Si$_2$GeC (P$\bar{4}$m2) was studied in GFN1-xTB (tight binding) (remark: doubtful: the cell and its end members may not have kept one structure), where its energy of mixing from SiC and SiGe in the F-43m structure equals 196.3 meV/atom.